Simulation summary

MnAgIn2S4 [I-42m] by r²SCAN -> net magnetic moment 0.54 μB/atom
strontium metasilicate [Pna2_1, no. 33] by HSE -> calculated smallest direct gap 6.039 eV
Cs2TaF2Br4 [C2/m, no. 12] by r²SCAN -> shortest distance between two atoms 1.911 Å
Ba2SrIn2P4 [C2/m, no. 12] by HSE -> density 4.688 g/cm³, mean distance to the nearest neighbour 2.761 Å, lattice constant a 16.41 Å, lattice constant b 4.231 Å, lattice constant c 7.742 Å, β of the conventional cell 109.4 °
MgB [R-3m, no. 166] by HSE -> density of states within about 0.2 eV of the Fermi level 0.171 states/eV per atom, mean Fermi velocity 8.522 10⁵ m/s
(100) Hf2PtGa2 surface [C2/m, no. 12], 9.0 Å film by GGA-PBEsol -> density of states within about 0.2 eV of the Fermi level 0.753 states/eV per atom
Be2GeSiP4 [I-4, no. 82] by MACE-MPA-0+D3(BJ) (machine-learned potential) -> shear modulus (Hill average) 54.17 GPa, Young's modulus (Hill average) 137.6 GPa, elastic constant C11 144.2 GPa, elastic constant C12 76.77 GPa, elastic constant C13 77.85 GPa, elastic constant C33 141.9 GPa
Ge8Ru2AsP7 [P1, no. 1], close pair by HSE -> lattice constant a 8.913 Å, lattice constant b 9.473 Å, lattice constant c 9.833 Å, shortest distance between the two As atoms 3.379 Å